Simulation summary

With PBEsol+D3(BJ), we obtain for ordered Cd$_{0.5}$Zn$_{0.5}$Cl$_{2}$ (C2/m, No. 12) (remark: doubtful) a hole mass (harmonic mean over directions) of 1.686 m_e.